DFT results

HSEsol predicts that Cs1 Hg1 Se1 [No. 8] has a net spin moment of 0.00 μB/atom. r2SCAN predicts that Bi2 O4 Rb1 Tl1 [No. 1] has an enthalpy of formation of -1.24 eV atom⁻¹. PBE gives Cs2 Sn1 Te3 [No. 63] a calculated density of 3.92 g cm⁻³, a decomposition energy ΔE_d (compound minus competing phases) of 51 meV/atom, a cohesion energy of 2.66 eV atom⁻¹ and a density of states at the Fermi level of 0.07 per eV per atom. r²SCAN+U gives Cl6 Li1 Rb2 V1 [No. 166] a calculated density of 2.92 g cm⁻³ and a decomposition energy ΔE_d (compound minus competing phases) of -14 meV/atom. the RPA on formation and cohesion (on PBEsol's orbitals) gives BaHg2Sn2 [P4/nmm] a RPA atomization energy per atom of 2.18 eV atom⁻¹. r2SCAN gives Bi1 Sb1 Y2 [No. 166] an atomic volume of 30.7 Å³ per atom. r2SCAN predicts that Hg3 Mn1 Se4 [No. 31] has a calculated density of 7.11 g cm⁻³, a decomposition energy ΔE_d (compound minus competing phases) of 14 meV/atom, a cohesion energy of 2.26 eV atom⁻¹ and a density of states at the Fermi level of 0.00 per eV per atom. r²SCAN+D4 gives Cu1 S2 Sc1 [No. 156] a calculated density of 4.00 g cm⁻³ and a decomposition energy ΔE_d (compound minus competing phases) of -30 meV/atom. PBE predicts that Hf5 Ir1 Os4 [No. 123] has an enthalpy of formation of -0.70 eV atom⁻¹. r2SCAN predicts that NiIrZnAl [R3m] has a bulk modulus B of 203 GPa. DD-r²SCANH with spin-orbit coupling predicts that Ruddlesden-Popper Sr2TiO4 [No. 139] has a lowest direct band-to-band transition energy minus band gap in DD-r2SCANH of 0.16 eV. PBE gives Al1 Cu1 Ta1 [No. 63] a net spin moment of 0.00 μB/atom. r2SCAN predicts that Rb2 Sn1 Te5 [No. 140] has an atomic volume of 38.1 Å³ per atom. r2SCAN gives KTi2H7 [Amm2] a largest local moment of 0.43 μ_B, a saturation magnetization of 0.00 T and an energy of the lowest non-ferromagnetic order relative to the ferromagnetic state of -12.9 meV per magnetic atom. r²SCAN+rVV10 gives Hg1 Te1 [No. 223] a calculated density of 6.24 g cm⁻³, a decomposition energy ΔE_d (compound minus competing phases) of 144 meV/atom, a cohesion energy of 1.64 eV atom⁻¹ and a density of states at the Fermi level of 0.01 per eV per atom. When Hg1 Te1 (F-43m) is measured, the cohesive energy is 295 kJ/mol (heats of formation). When Hg1 Te1 (zincblende, F-43m) is measured, the density is 8.12 g/cm³ (300 K). r2SCAN gives Fe2 Na1 O6 Ti1 [No. 5] an enthalpy of formation of -2.03 eV atom⁻¹. r²SCAN+rVV10 predicts that H2 Mg1 O2 [No. 36] has a calculated density of 2.53 g cm⁻³ and a cohesion energy of 4.31 eV atom⁻¹. Measurements on H2 Mg1 O2 (P-3m1) find a cohesive energy of 2007 kJ/mol (standard enthalpy of atomization). Measurements on H2 Mg1 O2 (brucite, P-3m1) find a density of 2.4 g/cm³. a learned potential, on a structure that the potential relaxed and DFT didn't gives Li1 N2 Nb1 [No. 62] a MLIP-relaxed volume (no DFT relaxation) of 11.65 Å³ per atom, a formation energy from a machine-learning potential on its own relaxed structure without DFT relaxation of -0.968 eV atom⁻¹ and a ML-potential decomposition energy (negative if stable, structure relaxed by the potential and not by DFT) of 34 meV/atom. r2SCAN gives Co3 Li1 N1 [No. 221] a net spin moment of 1.01 μB/atom. r²SCANh gives ordered Mg0.25Zn0.75S [No. 156] an enthalpy of formation of -1.14 eV atom⁻¹. r²SCAN+rVV10 predicts that Cs1 O4 Pb1 Tl1 [No. 10] has a calculated density of 7.24 g cm⁻³, a decomposition energy ΔE_d (compound minus competing phases) of 13 meV/atom and a cohesion energy of 3.65 eV atom⁻¹. r²SCAN+rVV10 predicts that Tl2Cu2O3 [C2/m] has a calculated density of 8.41 g cm⁻³, a decomposition energy ΔE_d (compound minus competing phases) of 62 meV/atom, a cohesion energy of 3.76 eV atom⁻¹ and a density of states at the Fermi level of 0.20 per eV per atom. PBE gives B5 O10 V2 [No. 150] a calculated density of 3.29 g cm⁻³, a decomposition energy ΔE_d (compound minus competing phases) of 63 meV/atom, a cohesion energy of 6.56 eV atom⁻¹ and a density of states at the Fermi level of 0.10 per eV per atom. HSE06 gives monoclinic Dy2O3 (remark: 4f levels left out) a computed E_g^dir of 5.77 eV. Experiment gives Dy2O3 (Ia-3) a band gap of 5.0 eV. PBE gives βII-Li2CoSiO4 a net spin moment of 0.00 μB/atom. r2SCAN predicts that Ba2 Ir2 Na2 O9 [No. 164] has a largest local moment of 0.94 μ_B, a saturation magnetization of 0.00 T and an energy of the lowest non-ferromagnetic order relative to the ferromagnetic state of -163 meV per magnetic atom. the learned potential PET-MAD, at its own relaxed structure and not DFT's gives C1 K4 O5 [No. 4] a MLIP-relaxed volume of 18.49 Å³ per atom, a formation energy from geometry optimization with a machine learning interatomic potential alone of -1.598 eV atom⁻¹ and an energy above the convex hull after relaxation with a machine-learned potential alone of 34 meV/atom. PBE predicts that Au1 Cu1 O2 [No. 12] has an enthalpy of formation of -0.35 eV atom⁻¹. r²SCAN+U predicts that LiBe2CrO4 [R3m] has a computed bandgap energy of 3.76 eV. PBE predicts that Os2 Si1 Ti1 [No. 225] has a calculated density of 13.77 g cm⁻³, a cohesion energy of 7.27 eV atom⁻¹ and a density of states at the Fermi level of 0.04 per eV per atom. r²SCAN+U predicts that Co5F14 [P-1] has an atomic volume of 12.0 Å³ per atom. r2SCAN gives Be1 Si1 V1 [No. 62] a net spin moment of 0.00 μB/atom.